Simulation summary

formula	space group	functional	result
HoZrSb	I4/mmm	r²SCAN+rVV10	bulk modulus B0 86 GPa
Fe2 Li3 Ni2 O8	P-1	r²SCAN+U	enthalpy of formation -1.56 eV/atom